{"formula": "antipolar Pbca phase of ZrO₂ with 6.25% Te substitution on the cation sublattice", "case": "stress-free, one quasi-random Zr30Te2O64 cell", "xc": "HSE06 on r2SCAN+rVV10 geometries", "remark": "not checked against measurements", "energy referenced to the polar Pca21 structure [meV per formula unit]": 3.4}
{"formula": "t-Hf₀.₅Zr₀.₅O₂ (space group P42/nmc) co-doped with 3.12% La and 3.12% Ga on cation sites plus 1.56% compensating V_O per O site", "case": "stress-free, one quasi-random Hf15Zr15LaGaO63 cell", "xc": "r2SCAN+rVV10", "remark": "this method missed its lab check", "energy referenced to the polar Pca21 structure [meV per formula unit]": 13.2}
{"formula": "non-polar orthorhombic (Pbcn) HfO2 with Sn on 3.12% of the cation sites and uncompensated vacancies on 1.56% of the O sites", "case": "stress-free, one quasi-random Hf31SnO63 cell", "xc": "HSE06 on r2SCAN+rVV10 geometries", "remark": "not checked against measurements", "energy referenced to the polar Pca21 structure [meV per formula unit]": -0.5}
{"formula": "monoclinic ZrO₂ of space group P21/c doped with Al (6.25% of cation sites) and Ce (3.12% of cation sites), compensated by vacancies on 1.56% of O sites", "case": "stress-free, one quasi-random Zr29Al2CeO63 cell", "xc": "r2SCAN meta-GGA", "remark": "not checked against measurements", "energy referenced to the polar Pca21 structure [meV per formula unit]": -38.6}
{"formula": "O-deficient, Ni-doped monoclinic ZrO₂ (P21/c), 6.25% of cation sites holding Ni and 3.12% of O sites empty for charge neutrality", "case": "stress-free, one quasi-random Zr30Ni2O62 cell", "xc": "r2SCAN+rVV10", "remark": "not checked against measurements", "energy referenced to the polar Pca21 structure [meV per formula unit]": -39.4}
{"formula": "antipolar orthorhombic (Pbca) HfO2 with Si on 3.12% of the cation sites", "case": "stress-free, one quasi-random Hf31SiO64 cell", "xc": "r2SCAN+rVV10", "remark": "not checked against measurements", "energy referenced to the polar Pca21 structure [meV per formula unit]": -6.7}
{"formula": "non-polar orthorhombic HfO₂ (space group Pbcn) doped with 6.25 cat.% Gd and charge-balanced by oxygen vacancies on 1.56% of oxygen sites", "case": "stress-free, one quasi-random Hf30Gd2O63 cell", "xc": "r2SCAN+rVV10", "remark": "not checked against measurements", "energy referenced to the polar Pca21 structure [meV per formula unit]": 87.2}
{"formula": "t-phase ZrO₂ (P42/nmc) with 3.12% Mg (cation-site basis) and 1.56% compensating O vacancies (O-site basis)", "case": "stress-free, one quasi-random Zr31MgO63 cell", "xc": "r2SCAN meta-GGA", "remark": "the same calculation in r2SCAN+rVV10 missed its lab check", "energy referenced to the polar Pca21 structure [meV per formula unit]": 20.7}
{"formula": "ZrO₂:La,Si (antipolar Pbca, La = 12.5% of cations, Si = 6.25% of cations, compensating V_O = 3.12% of O sites)", "case": "stress-free, one quasi-random Zr26La4Si2O62 cell", "xc": "DFT-LDA", "remark": "not checked against measurements; the polar phase is strongly distorted", "energy referenced to the polar Pca21 structure [meV per formula unit]": -12.5}
{"formula": "tetragonal (P42/nmc) Hf0.5Zr0.5O2 with Y on 3.12% of the cation sites and Ta on 3.12% of the cation sites", "case": "stress-free, one quasi-random Hf15Zr15YTaO64 cell", "xc": "DFT (PBEsol)", "remark": "the same calculation in r2SCAN+rVV10 missed its lab check", "energy referenced to the polar Pca21 structure [meV per formula unit]": 45.8}
{"formula": "Sn:HfO₂, tetragonal P42/nmc, 6.25% cation-site substitution with 1.56% O-site vacancies that are not charge-compensated", "case": "stress-free, one quasi-random Hf30Sn2O63 cell", "xc": "DFT-LDA", "remark": "the same calculation in r2SCAN+rVV10 missed its lab check; the tetragonal cell is distorted, and is tetragonal only on average", "energy referenced to the polar Pca21 structure [meV per formula unit]": 43.8}
{"formula": "O-deficient, Sb-doped monoclinic Hf₀.₅Zr₀.₅O₂ (P21/c), 12.5% of cation sites holding Sb and 3.12% of O sites empty for charge neutrality", "case": "stress-free, one quasi-random Hf14Zr14Sb4O62 cell", "xc": "r2SCAN+rVV10", "remark": "not checked against measurements", "energy referenced to the polar Pca21 structure [meV per formula unit]": -18.9}
{"formula": "monoclinic HfO₂ of space group P21/c doped with Y at a 6.25% cation-site fraction and F at a 3.12% anion-site fraction", "case": "stress-free, one quasi-random Hf30Y2O62F2 cell", "xc": "r2SCAN+rVV10", "remark": "not checked against measurements", "energy referenced to the polar Pca21 structure [meV per formula unit]": -35.5}
{"formula": "antipolar orthorhombic (Pbca) ZrO2 with Ge on 6.25% of the cation sites", "case": "stress-free, one quasi-random Zr30Ge2O64 cell", "xc": "DFT (PBEsol)", "remark": "not checked against measurements", "energy referenced to the polar Pca21 structure [meV per formula unit]": 12.7}
{"formula": "monoclinic (P21/c) ZrO2 with Ga on 3.12% of the cation sites and Nb on 3.12% of the cation sites", "case": "stress-free, one quasi-random Zr30GaNbO64 cell", "xc": "r2SCAN+rVV10", "remark": "not checked against measurements", "energy referenced to the polar Pca21 structure [meV per formula unit]": -34.0}
{"formula": "Sc-Ta co-doped Pbcn Hf₀.₅Zr₀.₅O₂ (12.5 cat.% Sc, 12.5 cat.% Ta)", "case": "stress-free, one quasi-random Hf12Zr12Sc4Ta4O64 cell", "xc": "r2SCAN meta-GGA", "remark": "not checked against measurements", "energy referenced to the polar Pca21 structure [meV per formula unit]": 10.6}